Computed values

* TaRu$_{2}$Co (P4/mmm, No. 123): GGA-PBEsol electronic DOS in a window of about ±0.2 eV centered on the Fermi energy 1.091 states/eV per atom, average Fermi velocity 3.964 10⁵ m/s, Voigt–Reuss–Hill shear modulus 138.1 GPa, aggregate Young's modulus Y (VRH) 358.2 GPa, elastic constant C$_{11}$ 408.4 GPa, elastic constant C$_{12}$ 224.8 GPa
* MoReSe$_{4}$, two-dimensional (2D) nanosheet, at the lattice parameters of MoReS$_{4}$: LDA electronic DOS in a window of about ±0.2 eV centered on the Fermi energy 0.389 states/eV per atom
* ε-Ag$_{3}$Sn (Pmmn, No. 59), +4.5% (010) biaxial strain: r²SCAN+rVV10 electronic DOS in a window of about ±0.2 eV centered on the Fermi energy 0.275 states/eV per atom
* Pb$_{2}$CGe (P3m1, No. 156): r²SCAN electronic DOS in a window of about ±0.2 eV centered on the Fermi energy 0.299 states/eV per atom
* sc As: GGA-PBE electronic DOS in a window of about ±0.2 eV centered on the Fermi energy 0.438 states/eV per atom, average Fermi velocity 15.76 10⁵ m/s, Voigt–Reuss–Hill shear modulus 39.50 GPa, aggregate Young's modulus Y (VRH) 101.8 GPa, elastic constant C$_{11}$ 182.7 GPa, elastic constant C$_{12}$ 29.12 GPa [observed: As (R-3m): Young's modulus 75.8 GPa]
* La2RuAlO6 (P4/mmm): GGA-PBE electronic DOS in a window of about ±0.2 eV centered on the Fermi energy 0.358 states/eV per atom
* zeta′-Au$_{5}$Sn: GGA-PBEsol electronic DOS in a window of about ±0.2 eV centered on the Fermi energy 0.257 states/eV per atom
* CoCuIn (P3m1, No. 156), -0.5% (0001) biaxial strain: LDA electronic DOS in a window of about ±0.2 eV centered on the Fermi energy 0.727 states/eV per atom, energy relative to the unstrained structure 0.794 meV/atom, mean in-plane stress (negative in compression) -1.731 GPa
* Mg$_{5}$Pb (R32, No. 155): MS2 (remark: doubtful) electronic DOS in a window of about ±0.2 eV centered on the Fermi energy 0.461 states/eV per atom
* VTaSe4 (P-6m2), -1.6% biaxial strain in the (0001) plane: GGA-PBEsol electronic DOS in a window of about ±0.2 eV centered on the Fermi energy 0.645 states/eV per atom, spin polarization near E$_{F}$ -16.98 %, maximum atom-resolved spin moment 1.007 μB
* HgSe (Fm$\bar{3}$m, No. 225), at the lattice parameters of PbSe: r²SCAN electronic DOS in a window of about ±0.2 eV centered on the Fermi energy 0.669 states/eV per atom, average Fermi velocity 4.614 10⁵ m/s, elastic constant C$_{11}$ 4.30 GPa, elastic constant C$_{12}$ 23.88 GPa, elastic constant C$_{44}$ 16.85 GPa
* Ru$_{2}$Si (P6$_{3}$/mmc, No. 194), under 3 GPa: LAK electronic DOS in a window of about ±0.2 eV centered on the Fermi energy 0.737 states/eV per atom, spin polarization near E$_{F}$ -43.76 %, maximum atom-resolved spin moment 1.171 μB